Computed values

NaTlSeS2 [Cc] by DFT-HSE06 (remark: doubtful: it includes the strain energy of another functional's geometry) -> mixing enthalpy with respect to Cm NaTlS₃ and Cm NaTlSe₃ 5.209 meV per atom